{"compound": "H-terminated Si(001)-(2×1) except at the reaction site", "system": "reaction Si2H5* → SiH* + SiH4(g) (elimination from an adsorbed fragment; the group's SiH3 leaves with one of its own H atoms) at the two atoms of one dimer (Si-Si2H5 and Si-H), 2.36 nm² cell", "method": "transition-state theory on RPBE//r2SCAN+rVV10", "remark": "not checked against measurements; the products lie above the transition state", "log10 of the rate constant of crossing the barrier in s⁻¹ (400 °C)": -1.0, "log10 of the rate constant of crossing the barrier in s⁻¹ (600 °C)": 2.3, "log10 of the rate constant of crossing the barrier in s⁻¹ (800 °C)": 4.4, "log10 of the rate constant of crossing the barrier in s⁻¹ (1000 °C)": 5.8}
{"compound": "amorphous SiO2 with 4.1 OH/nm²", "system": "reaction (O)2Hf(NEtMe)2* + H2O → (O)2Hf(NEtMe)(OH)* + HNEtMe (co-reactant's ligand exchange; following O-H* + Hf(NEtMe)4 → O-Hf(NEtMe)3* + HNEtMe and then O-H* + O-Hf(NEtMe)3* → (O)2Hf(NEtMe)2* + HNEtMe; the grafted Hf is bonded to two O of the surface), 1.45 nm² cell", "method": "transition-state theory on HSE06-D3(BJ)//r2SCAN+rVV10", "remark": "r2SCAN+rVV10 missed its lab check on barriers; one patch of a glass that a learned potential made; the products lie above the transition state; the reference surface relaxed to a lower form", "log10 of the rate constant of crossing the barrier in s⁻¹ (from the adsorbed state, 100 °C)": 10.9, "log10 of the rate constant of crossing the barrier in s⁻¹ (from the adsorbed state, 200 °C)": 11.2, "log10 of the rate constant of crossing the barrier in s⁻¹ (from the adsorbed state, 300 °C)": 11.4, "log10 of the rate constant of crossing the barrier in s⁻¹ (from the adsorbed state, 400 °C)": 11.6}